half-Heusler CdLiSb was studied in HSE, where its calculated VBM–CBM gap equals 1.03 eV.
Within GGA-PBEsol, HfS2Se2V (C2/m, no. 12) is found to have a calculated VBM–CBM gap of 0.00 eV.
Within HSE, In4BiSb3 (P-43m) is found to have a calculated VBM–CBM gap of 0.00 eV.
Within HSE, yttrium nickel phosphide (YNiP) (P63/mmc, no. 194) is found to have a calculated VBM–CBM gap of 0.00 eV.